Calculated properties

## mercury hafnium fluoride (HgHfF<sub>6</sub>) (R-3)
DFT (r2SCAN) results
remark: doubtful: it relaxed to a cell whose proportions differ from the given one's by over 8%
θ<sub>D</sub> from the mean sound velocity: 158.6 K

## lutetium indium aluminum oxide (LuInAl<sub>2</sub>O<sub>6</sub>) (P-3m1)
DFT-PBEsol results
θ<sub>D</sub> from the mean sound velocity: 556.7 K

## Ba3SSe2 (P-3m1)
DFT-PBEsol results
θ<sub>D</sub> from the mean sound velocity: 225.3 K

## ordered Mg<sub>0.5</sub>Cd<sub>0.5</sub>O (R3m)
PET-MAD-S 1.6 (machine-learned potential) results
θ<sub>D</sub> from the mean sound velocity: 340.7 K

## intermetallic La<sub>2</sub>RuCuZn<sub>4</sub> (Amm2)
DFT-PBEsol results
θ<sub>D</sub> from the mean sound velocity: 227.4 K

## Mo3RhAl4 (Cmmm)
DFT-PBEsol results
θ<sub>D</sub> from the mean sound velocity: 441.9 K

## Lu<sub>2</sub>NSeF (C2/m)
PET-MAD-S 1.6 (machine-learned potential) results
θ<sub>D</sub> from the mean sound velocity: 285.3 K

## cesium thallium potassium iodide (CsTlK<sub>2</sub>I<sub>4</sub>) (P2/m)
DFT (LDA) results
θ<sub>D</sub> from the mean sound velocity: 118.6 K

## ordered CaSi<sub>0.5</sub>Ge<sub>0.5</sub>O<sub>3</sub> (Fm-3m)
rigid-ion Morse (force field) results
θ<sub>D</sub> from the mean sound velocity: 771.0 K

## magnesium cadmium zinc oxide (MgCdZnO<sub>3</sub>) (R3m)
HSEsol results
θ<sub>D</sub> from the mean sound velocity: 354.9 K

## GaAl<sub>4</sub>As<sub>2</sub>Bi<sub>3</sub> (I-4m2)
DFT (r2SCAN) results
θ<sub>D</sub> from the mean sound velocity: 258.2 K

## intermetallic TiZnGa (P-6m2)
HSEsol results
θ<sub>D</sub> from the mean sound velocity: 496.4 K

## Ag<sub>2</sub>MgSnS<sub>3</sub>Se (Cm)
DFT-PBEsol results
θ<sub>D</sub> from the mean sound velocity: 206.2 K

## BeCdSi<sub>2</sub>As<sub>4</sub> (I-4)
DFT-PBEsol results
θ<sub>D</sub> from the mean sound velocity: 360.4 K

## ordered Sc<sub>2</sub>P<sub>0.5</sub>As<sub>0.5</sub>Bi (P2/m)
DFT-PBEsol results
θ<sub>D</sub> from the mean sound velocity: 272.2 K

## In5PAs3Sb (Imm2)
DFT-PBEsol results
θ<sub>D</sub> from the mean sound velocity: 232.8 K

## ZrTaW8 (P-1)
DFT-PBEsol results
θ<sub>D</sub> from the mean sound velocity: 343.7 K

## WNbSiGe (Pmm2)
DFT-PBEsol results
θ<sub>D</sub> from the mean sound velocity: 317.5 K

## HfTiBS (R3m)
DFT-PBEsol results
θ<sub>D</sub> from the mean sound velocity: 517.8 K

## KMg<sub>2</sub>BO<sub>3</sub>Cl<sub>2</sub> (R32)
DFT-PBEsol results
θ<sub>D</sub> from the mean sound velocity: 325.8 K

## rubidium nickel selenide (RbNiSe<sub>2</sub>) (I-4m2)
DFT-PBEsol results
θ<sub>D</sub> from the mean sound velocity: 237.3 K

## Al<sub>4</sub>N<sub>3</sub>P (P3m1)
hybrid DFT (HSE06) results
θ<sub>D</sub> from the mean sound velocity: 775.4 K

## cobalt indium silicide (CoInSi) (P2<sub>1</sub>/m)
DFT (r2SCAN) results
θ<sub>D</sub> from the mean sound velocity: 386.6 K

## zirconium gallium nitride (Zr<sub>2</sub>GaN) (R-3m)
DFT-PBEsol results
θ<sub>D</sub> from the mean sound velocity: 456.3 K

## Ga<sub>6</sub>PAs<sub>5</sub> (C222)
PET-OMAD-S (machine-learned potential) results
θ<sub>D</sub> from the mean sound velocity: 319.6 K

## Pb<sub>6</sub>S<sub>2</sub>SeTe<sub>3</sub> (C2/m)
DFT-PBEsol results
θ<sub>D</sub> from the mean sound velocity: 199.3 K

## ordered Ba<sub>3</sub>Sn<sub>0.5</sub>Ge<sub>0.5</sub>O (Fm-3m)
vdW-DF3-opt1 results
θ<sub>D</sub> from the mean sound velocity: 233.8 K

## osmium bismuth antimonide (OsBiSb) (Pmn2<sub>1</sub>)
DFT-PBEsol results
θ<sub>D</sub> from the mean sound velocity: 292.4 K

## intermetallic Ti<sub>2</sub>Ni<sub>3</sub> (C2/m)
DFT-PBEsol results
θ<sub>D</sub> from the mean sound velocity: 401.9 K

## ordered Al<sub>0.25</sub>In<sub>0.75</sub>Se (Pm-3m)
MACE-MPA-0 (machine-learned potential) results
θ<sub>D</sub> from the mean sound velocity: 201.9 K

## intermetallic Cu<sub>2</sub>Ag<sub>3</sub> (Immm)
DFT-PBEsol results
θ<sub>D</sub> from the mean sound velocity: 249.3 K

## intermetallic HfTiMnRh (P4mm)
DFT-PBEsol results
θ<sub>D</sub> from the mean sound velocity: 369.9 K